Calculations on a C atom (in CH3; bonded to 3 H, and to O of the surface) of reacted CH2 (turned into CH3 (with H from the slab, on O)) on α-cristobalite SiO2(101) with 4.9 single silanols per nm² (coverage 0.61 per nm²) with HSE06 ΔSCF on r2SCAN+rVV10 geometries (remark: not checked against measurements; other products may be lower) yield an EB(C 1s) − EB(C 1s of C bonded to 4 H in gas-phase CH4) of 1.57 eV.